{"compound": "Y2Co3Ni", "space_group": "R-3m", "method": "r²SCAN", "width of the hyperbolic region [eV]": 0.00, "average interband contribution to Im(ε) in the 800–2500 nm range": 47}
{"compound": "BaAu3", "space_group": "Pmmm", "method": "r²SCAN", "width of the hyperbolic region [eV]": 0.00, "average interband contribution to Im(ε) in the 800–2500 nm range": 6.6}